DFT results

## Al3Ga2InSb6 (P3m1, trigonal)
HSE results
lattice constant a: 4.398 Å
lattice constant c: 21.59 Å
density: 4.895 g/cm³
mean distance to the nearest neighbour: 2.677 Å
shortest distance from Al to its first shell of neighbours: 2.661 Å
longest distance from Al to its first shell of neighbours: 2.685 Å

## Cl4CuIn (I-4, tetragonal)
r²SCAN results
remark: doubtful: two programs disagree under PBEsol
lattice constant a: 5.466 Å

## Au2CuTa (P4mm, tetragonal)
r²SCAN results
lattice constant a: 2.870 Å
lattice constant c: 7.793 Å
density: 16.51 g/cm³
mean distance to the nearest neighbour: 2.736 Å

## As3BiIn4 (Amm2, orthorhombic)
r²SCAN results
lattice constant a: 4.422 Å
lattice constant b: 8.888 Å
lattice constant c: 12.56 Å
density: 6.006 g/cm³
mean distance to the nearest neighbour: 2.681 Å